[r²SCAN+rVV10] TaN(100) slab (cubic polymorph), initially bare, with Cl surface coverage of 10.4 atoms per square nanometre, A = 0.77 nm² per surface cell (remark: a rebuilt layer, which a real surface needn't reach; from a provisional projection; r2SCAN+rVV10's magnetism here may be an artefact; the slab may be too thin; the starting surface has a lower form): mean ICOHP per Cl-Ta bond, added Cl with 1 Ta neighbors = -5.66 eV, average covalent bond order ICOBI between Cl and Ta for newly added Cl bonded to 1 Ta = 0.93